Computed values

Formula  Symmetry  Case  observed  Theory  Remark  Result
η-AuSn<sub>4</sub>  Ccce, orthorhombic  ε_[001] = -1.6%, uniaxial  -  DFT-HSE06  -  theoretical bandgap energy 0.00 eV
tetragonal BaSr<sub>4</sub>Ca  P4/mmm, tetragonal  -  -  DFT-HSE06  without LO-TO splitting  highest optical phonon frequency at Γ 127 1/cm
InAl4As2Sb3  Cm  -  -  DFT-r2SCAN  -  formation energy from the elements -0.36 eV atom⁻¹
tetragonal SrCaTi<sub>2</sub>N<sub>4</sub>  P4mm, tetragonal  -  -  PET-OMat-S (machine-learned potential)  -  atomic volume 14.2 A^3/atom
orthorhombic Ru<sub>2</sub>IrCuAl<sub>2</sub>  F222, orthorhombic  -  -  DFT-PBEsol  -  lowest q = 0 optical phonon frequency ν<sub>opt</sub> (minus sign if imaginary) -85.44 1/cm
tetragonal CuInGeS<sub>4</sub>  I-4, tetragonal  -  -  DFT-r2SCAN  -  lowest q = 0 optical phonon frequency ν<sub>opt</sub> (minus sign if imaginary) 84.13 1/cm; mean electronic dielectric constant ε<sub>∞</sub> 6.673; mean long-wavelength refractive index 2.583
orthorhombic Mo<sub>2</sub>WRh<sub>5</sub>  Amm2, orthorhombic  -  -  DFT (LDA)  doubtful: it includes the strain energy of another functional's geometry  formation energy from the elements -0.24 eV atom⁻¹
Li3Cu  Pmm2  -  -  DFT-HSE06  -  B<sub>0</sub> 26 GPa
trigonal IrSF  P3m1, trigonal  -  -  optB86b-vdW  -  atomic volume 15.5 A^3/atom
orthorhombic Ba<sub>2</sub>HfTiRh<sub>2</sub>As<sub>4</sub>  C222, orthorhombic  -  -  DFT-PBEsol  -  atomic volume 22.0 A^3/atom
hexagonal ZrNi<sub>2</sub>Cu<sub>3</sub>  P6/mmm, hexagonal  -  -  DFT (LDA)  -  average DOS within approximately ±0.2 eV of the Fermi level 0.532 states/eV per atom
monoclinic Ba<sub>6</sub>Se<sub>3</sub>TeS<sub>2</sub>  C2/m, monoclinic  -  -  PET-OMAD-S (machine-learned potential)  -  lowest q = 0 optical phonon frequency ν<sub>opt</sub> (minus sign if imaginary) 43.64 1/cm
V4Mo  R-3m  at 12 GPa  -  DFT-PBEsol  -  atomic volume 12.7 A^3/atom
Zn2SeTe  Pmc21  -  ZnSe0.5Te0.5 (alloy, F-43m): band gap = 2.12 eV  SCAN0  -  theoretical bandgap energy 3.12 eV
Hf2LiIn  P4/mmm  -  -  WC  -  atomic volume 19.3 A^3/atom
NbSi2C3  I-4m2  -  -  DFT-PBEsol  -  average DOS within approximately ±0.2 eV of the Fermi level 0.448 states/eV per atom; Hill shear modulus 77.57 GPa; E<sub>VRH</sub> 206.8 GPa; elastic stiffness coefficient c<sub>11</sub> 384.3 GPa; elastic stiffness coefficient c<sub>12</sub> 73.00 GPa; elastic stiffness coefficient c<sub>13</sub> 157.0 GPa
wolframite-type magnesium molybdate  -  -  -  MACE-MPA-0 (machine-learned potential)  -  lowest q = 0 optical phonon frequency ν<sub>opt</sub> (minus sign if imaginary) 100.4 1/cm
tetragonal La<sub>2</sub>AsSe  P4/mmm, tetragonal  -  -  DFT-HSE06  -  average DOS within approximately ±0.2 eV of the Fermi level 0.300 states/eV per atom; mean Fermi speed 8.295 10⁵ m/s
tetragonal Cd<sub>4</sub>SeTe<sub>3</sub>  I-42m, tetragonal  -  -  DFT-PBEsol  -  formation energy from the elements -0.42 eV atom⁻¹
α-bismuth sesquioxide  -  (001) in-plane biaxial strain of -0.8%  unstrained Bi2O3 (P21/c): refractive index = 2.45 (at 589 nm)  r²SCAN+D4  -  mean electronic dielectric constant ε<sub>∞</sub> 5.986; mean long-wavelength refractive index 2.447
CaMg2Cu2  I4/mmm  -  -  DFT-r2SCAN  -  atomic volume 20.4 A^3/atom
hexagonal TaPbSe<sub>2</sub>  P-6m2, hexagonal  -  -  DFT (LDA)  -  average DOS within approximately ±0.4 eV of the Fermi level 0.426 states/eV per atom
rhombohedral VAl  R-3m, rhombohedral  -  -  r²SCAN-L  -  average DOS within approximately ±0.2 eV of the Fermi level 0.913 states/eV per atom; mean Fermi speed 3.105 10⁵ m/s; ΔE relative to Cmmm 185.3 meV/atom
orthorhombic Rh<sub>5</sub>Sn<sub>3</sub>  Cmmm, orthorhombic  -  -  DFT-PBEsol  without LO-TO splitting  highest optical phonon frequency at Γ 253 1/cm
zinc-blende SiGe  F-43m  +1.2% biaxial strain in the (110) plane  Si0.5Ge0.5 (alloy, amorphous): optical gap = 1.45 eV (film, hydrogenated a-Si,Ge:H, about 50 at.% Ge, glow discharge, Tauc plot)  TPSSh  -  theoretical bandgap energy 0.97 eV
Zn5S3Se2  R3m  -  -  DFT-PBEsol  -  atomic volume 20.4 A^3/atom
VPt  P4/mmm  -  -  PET-OMAD-S (machine-learned potential)  -  elastic stiffness coefficient c<sub>44</sub> 173.1 GPa; Poisson's ratio ν<sub>H</sub> in the Hill approximation 0.246; longitudinal wave velocity of the polycrystalline aggregate 5.575 km s⁻¹; polycrystalline transverse sound velocity 3.235 km s⁻¹; elastic Debye temperature θ<sub>D</sub> 446.1 K
In3Te4  R-3m  -1% biaxial strain in the (0001) plane  -  DFT (LDA)  -  average DOS within approximately ±0.2 eV of the Fermi level 0.234 states/eV per atom; ΔE vs. the undeformed cell 1.276 meV/atom; mean in-plane stress σ<sub>∥</sub> (positive = tensile) -0.793 GPa
triclinic Na<sub>2</sub>La<sub>4</sub>Ta<sub>2</sub>S<sub>11</sub>O  P1, triclinic  external pressure of 1.5 GPa  -  revPBE0  -  theoretical bandgap energy 2.97 eV
AgTaO3  R-3c  -  -  B3LYP  -  theoretical bandgap energy 3.67 eV
cubic SrAu<sub>5</sub>  F-43m, cubic  -  -  DFT-r2SCAN  -  EPC constant λ 0.474; mean free path of electrons at 300 K 7.273 nm
hexagonal MgZnSSe  P6<sub>3</sub>mc, hexagonal  -  -  DFT-PBEsol  -  lowest q = 0 optical phonon frequency ν<sub>opt</sub> (minus sign if imaginary) 38.02 1/cm; lattice thermal conductivity (κ<sub>xx</sub> + κ<sub>yy</sub> + κ<sub>zz</sub>)/3 at 300 K 12.33 W/mK; κ<sub>L</sub> perpendicular to c at 300 K 14.15 W/mK; c-axis component of the lattice thermal conductivity tensor at 300 K 8.692 W/mK; average lattice thermal conductivity of the isotopically pure crystal at 300 K 12.83 W/mK